Calculated properties

second transition state in the aqueous oxidation of the Ge-Ge bond of Ge(OH)3-GeH3 (a cluster model of germanium) by peracetic acid, 3 further explicit waters, etchant at 1 mol/L, multistep oxidation; at this point: Ge-O forms, Ge-Ge breaks and O-O breaks by B3LYP-D4/C-PCM → germanium–germanium separation along the bond to the leaving group 2.576 Å, imaginary frequency magnitude 483 cm-1